Computed values

OFR2 run on cubic intermetallic MnFe₁₁Ir₄ (space group Pm3̄m, No. 221) (remark: doubtful: it includes the strain energy of another functional's geometry) finished: ΔE_mix vs. Fm3̄m Fe₃Ir and Fm3̄m Mn₃Ir = 8.905 meV per atom